r²SCAN gives an O atom (bonded to 4 In; 2.88 Å from the defect) at an O vacancy holding one H (charge +1; as H on metal; the missing O was bonded to 3 In and 1 Ga; nearest metals Ga at 1.8 Å, In at 2.3 Å, In at 2.4 Å, In at 2.8 Å and In at 3.7 Å) in amorphous In-Ga mixed oxide with a molar In-to-Ga ratio of 3:1 (remark: such values missed their lab check; a learned potential made the glass) a ¹⁷O NMR quadrupolar coupling parameter C_Q of -2.56 MHz and a quadrupolar asymmetry parameter η_Q of 0.50.
r²SCAN predicts that the C_{i}–N_{i} pair in 4H-SiC (4H polytype, charge +1, Cs symmetry, local vibrational mode: the highest of 5) has a harmonic vibrational frequency of 1621 cm^-1, a harmonic vibrational wavenumber after ¹²C → ¹³C isotopic substitution of the defect's C of 1583 cm^-1 and a harmonic vibrational frequency with carbon-13 substituted for carbon-12 at a neighboring site 1.34 Å from the defect's carbon atom of 1604 cm^-1.
ωB97M-V/C-PCM//B3LYP-D4 predicts that the solution-phase reaction H2O2 + SiH2(OH)(SbH2) → H2O + SiH2(OH)(OSbH2) (solvent: water) (undissociated molecules at 1 mol/L in pure water, no explicit solvent) (remark: checked against only a few measurements) has a Gibbs free energy of reaction at 25 °C of -415.2 kJ mol⁻¹.
transition-state theory on ωB97M-V gives the gas-phase reaction BiH2I → BiH + HI (remark: not checked against measurements; spin-contaminated; the products need a change of spin) a log10 k_uni (s⁻¹) in the high-pressure limit at 200 °C of -0.7, a log10 k_uni (s⁻¹) in the high-pressure limit at 300 °C of 1.9 and a log10 k_uni (s⁻¹) in the high-pressure limit at 400 °C of 3.7.
RPBE gives C_i at the Al3Sc(111)/Ti(0001) CSL interface (one solute atom per 0.87 nm², matched at 1:4 surface cells, rotated by 0°, Ti strained by -1.6% and -1.6%) (remark: the same calculation in r2SCAN missed its lab check; an idealized interface, with no sites tried inside the Ti; a lower, rearranged form isn't counted; the conductor would break within itself first) a Rice-Wang embrittlement energy per solute atom, signed negative for embrittlers and positive for cohesion enhancers, solute ending up on the Al3Sc fracture surface of 0.75 eV.
harmonic transition-state theory on RPBE//rev-vdW-DF2 gives the bond-breaking step that turns adsorbed Al(CH3)F into adsorbed Al(CH3) plus fluorine adatom on Al/Ni-terminated NiAl(110) a log10 k_fwd (s⁻¹) at 200 °C of 6.5, a log10 k_fwd (s⁻¹) at 300 °C of 7.6, a log10 k_fwd (s⁻¹) at 400 °C of 8.5 and a base-10 logarithm of the per-site reverse rate constant in s⁻¹ at 300 °C and unit coverages of 12.8.
B2GP-PLYP-D3(BJ)//ωB97X-D3(BJ) predicts that the gas-phase dissociative electron attachment e⁻ + SiH3(NCO) → SiH3⁻ + NCO (remark: not checked against measurements) has an E_th (thermochemical, 0 K) of 3.82 eV.
r2SCAN on r2SCAN+rVV10 geometries predicts that a surface C atom (bonded to 3 H, and to C of the adsorbate; 1.7 Å below the adsorbate-free surface's top heavy atom) beside reacted acetic acid (turned into C3H7O2 (with CH3 from the slab, on Si)) on amorphous SiO2 with 4.1 Si-CH3 per nm² (coverage 0.69 per nm²) (remark: one small patch, and a learned potential made the glass; other products may be lower) has a Bader charge on C in the ground state of -0.03 e and a Bader atomic charge q(C) in the core-hole final state, hole charge counted of -1.12 e.
HSE gives Ni2In-type AlZr2 (r2SCAN structure) a ballistic conductance per unit area across the (0001) plane of 0.671 ×10¹⁵ S/m², a ballistic conductance per unit area across the (10-10) plane of 0.492 ×10¹⁵ S/m², a ballistic conductance per unit area across the (11-20) plane of 0.495 ×10¹⁵ S/m² and a ballistic conductance per unit area across the (10-11) plane of 0.573 ×10¹⁵ S/m².
optB88-vdW//rev-vdW-DF2 gives SiHCl3 adsorbed on the W (110) facet (remark: the same calculation in rev-vdW-DF2 missed its lab check on binding energies; some starts fell apart, so it may be short-lived) a harmonic Gibbs free energy of adsorption at 10 Pa and 200 °C of 0.62 eV, a harmonic Gibbs free energy of adsorption at 10 Pa and 300 °C of 0.86 eV and a harmonic Gibbs free energy of adsorption at 10 Pa and 400 °C of 1.10 eV.
LAK on r2SCAN geometries gives a Zn atom (neighbours O at 2.01, 2.01, 2.05 and 2.12 Å; nearest metal Ga at 2.68 Å; 2.0 Å from the defect) at an O vacancy (charge +1; the missing O was bonded to 2 Ga and 1 Zn; nearest metals Ga at 1.8 Å, Zn at 2.0 Å, Ga at 2.6 Å, Ga at 3.0 Å and Zn at 3.5 Å) in melt-quenched amorphous InGaZnO4 (quench rate 3 K/ps) (remark: a learned potential made the glass; this form is never the stable one in HSE06) a s-orbital spin population in the atom's PAW sphere of 0.007 electrons, an atomic p spin population (PAW sphere) of 0.011 electrons and an atomic d spin population ρ_d within the PAW radius of 0.007 electrons.
ωB97M-V//ωB97X-D3(BJ) gives the gas-phase dissociative electron attachment e⁻ + P(OMe)2 → P(OMe) + OCH3⁻ (remark: not checked against measurements) an E_th (thermochemical, 0 K) of 2.16 eV.